F_{C}-Ge_{Si} in 4H-CSi (ground-state configuration in each charge state) was studied in DD-r2SCAN (remark: not checked against measurements), where its relaxation volume in charge state 0 equals 8.5 Å³, its rate of change of formation energy with (001) in-plane biaxial tensile strain at charge 0 equals -96 meV/%, its minimum ∂E_form/∂ε over orientations, uniaxial tension along [100] with lateral relaxation, charge state 0 equals -102 meV/% and its dE_f/dε for uniaxial stress ∥ [100] (ε > 0 in tension, q = 0, max. over orientations) equals 86 meV/%.
Cl_{O}-Sr_{Zr} in monoclinic O₂Zr (P2₁/c) (ground-state configuration in each charge state) was studied in HSE06 (remark: not checked against measurements), where its trace of the relaxation volume tensor for q = -1, EF at the VBM equals 15.9 Å³, its relaxation volume of the defect with charge -1, electron chemical potential at the CBM equals 16.5 Å³, its linear strain dependence of the formation energy under in-plane biaxial tension on (001), defect charge -1, Fermi level pinned at the valence band edge equals -513 meV/% and its strain derivative of the defect formation energy under uniaxial tension along [100], charge state -1, Fermi level at the VBM equals -116 meV/%.
Zn_{Al}-Zr_{Al} in α-Al₂O₃ (ground-state configuration in each charge state) was studied in DD-r2SCAN (remark: not checked against measurements), where its trace of the relaxation volume tensor for q = -1, EF at the VBM equals 17.9 Å³ and its relaxation volume of the defect with charge -1, electron chemical potential at the CBM equals 9.8 Å³.
Within r2SCAN, Sn on Ga's site next to a vacancy of N in wurtzite GaN (P63mc) (in its lowest form at each charge) (remark: not checked against measurements) is found to have a trace of the relaxation volume tensor for q = +1, EF at the VBM of 5.3 Å³, a relaxation volume of the defect with charge +1, electron chemical potential at the CBM of 11.0 Å³, a linear strain dependence of the formation energy under in-plane biaxial tension on (001), defect charge +1, Fermi level pinned at the valence band edge of -102 meV/%, a strain derivative of the defect formation energy for uniaxial stress along [100] (tensile strain positive), charge state +1, EF at the VBM, minimum over defect orientations of -79 meV/% and a max. dE_f/dε over orientations (uniaxial stress ∥ [100], tensile ε > 0, q = +1, EF = E_VBM) of 17 meV/%.